[DFT-r2SCAN] Na2Mg2AsBi (P4mm): direction-averaged hole mass m_h (harmonic mean) = 0.406 mₑ
[LAK] SrSn₃Te₃Se (Amm2): direction-averaged hole mass m_h (harmonic mean) = 0.053 mₑ
[DFT-PBEsol] Ta₃VPt₄Al₄ (P-43m) (remark: doubtful: the gap is so narrow that the bands may be inverted): direction-averaged hole mass m_h (harmonic mean) = 0.168 mₑ
[DFT-HSE06] Cs₃KLi₂P₂ (Pm) (remark: doubtful): direction-averaged hole mass m_h (harmonic mean) = 1.999 mₑ